Within DFT-r2SCAN, nitrogen on the oxygen site near the interface of a-HfO₂ on a-In₂O₃ (a-In₂O₃ side of interface 1, d = 5.5 Å) (remark: one site in one model; one charge is only metastable; includes a wider rearrangement of the stack; an unsure charge correction; the same calculation in HSE06 missed its lab check) is found to have an E_t − E_v (+5/+4), a-In₂O₃ of 2.71 eV.